Computed values

Sn on B's site in cubic BAs [F-43m] (charge +1, no free-carrier scattering, 1e20 defects/cm³) was studied in r²SCAN + T-matrix and Boltzmann transport (remark: this method missed its lab check on dopants that give free carriers), where its κ_lat at 300 K with the defects modeled as pure mass disorder equals 145 W/(m K) and its lattice thermal conductivity at 300 K with defect scattering from force-constant changes only equals 191 W/(m K).